isolated system of two neutral vanadium atoms, lowest state found, E(AB) − E(A) − E(B) by scalar-relativistic PBE0 (remark: not checked against measurements) → interaction energy at a separation of 1.1 Å 28.42 eV, interaction energy at a separation of 1.2 Å 14.91 eV, interaction energy at a separation of 1.3 Å 6.956 eV, interaction energy at a separation of 1.4 Å 2.510 eV, interaction energy at a separation of 1.5 Å 0.486 eV, interaction energy at a separation of 1.6 Å -0.294 eV
Ga + Y system (two neutral atoms in free space), lowest state found, E(AB) − E(A) − E(B) by scalar-relativistic LDA (remark: not checked against measurements) → interaction energy at a separation of 2.2 Å -0.707 eV, interaction energy at a separation of 2.4 Å -1.684 eV
Be + Ar system (two neutral atoms in free space), lowest state found, E(AB) − E(A) − E(B) by scalar-relativistic r2SCAN (remark: not checked against measurements) → interaction energy at a separation of 3.5 Å 0.025 eV
Al + Kr system (two neutral atoms in free space), lowest state found, E(AB) − E(A) − E(B) by scalar-relativistic Hartree-Fock (remark: not checked against measurements) → interaction energy at a separation of 0.5 Å 985.7 eV, interaction energy at a separation of 0.6 Å 567.0 eV, interaction energy at a separation of 0.7 Å 336.0 eV, interaction energy at a separation of 0.8 Å 213.0 eV, interaction energy at a separation of 0.9 Å 143.1 eV, interaction energy at a separation of 1 Å 100.0 eV
an isolated pair of neutral Li and Sr atoms, lowest electronic state found, relative to the separate atoms by scalar-relativistic r2SCAN (remark: not checked against measurements) → interaction energy at a separation of 0.1 Å 7940.0 eV, interaction energy at a separation of 0.125 Å 5503.9 eV, interaction energy at a separation of 0.15 Å 3984.7 eV, interaction energy at a separation of 0.2 Å 2298.7 eV, interaction energy at a separation of 0.25 Å 1471.1 eV, interaction energy at a separation of 0.3 Å 1016.5 eV
Be + Pd system (two neutral atoms in free space), lowest state found, E(AB) − E(A) − E(B) by scalar-relativistic LDA (remark: not checked against measurements) → interaction energy at a separation of 1.5 Å -1.550 eV, interaction energy at a separation of 1.6 Å -2.543 eV
isolated system of two neutral rhenium atoms, lowest state found, E(AB) − E(A) − E(B) by scalar-relativistic CCSD(T) (remark: not checked against measurements; lacks spin-orbit coupling, which matters here) → interaction energy at a separation of 1.3 Å 59.40 eV, interaction energy at a separation of 1.4 Å 33.95 eV, interaction energy at a separation of 1.5 Å 18.31 eV, interaction energy at a separation of 1.6 Å 8.898 eV, interaction energy at a separation of 1.8 Å 0.288 eV, interaction energy at a separation of 2 Å -1.864 eV
Ba + Pb system (two neutral atoms in free space), lowest state found, E(AB) − E(A) − E(B) by scalar-relativistic PBE0 (remark: not checked against measurements) → interaction energy at a separation of 0.9 Å 611.3 eV, interaction energy at a separation of 1 Å 390.2 eV, interaction energy at a separation of 1.1 Å 253.9 eV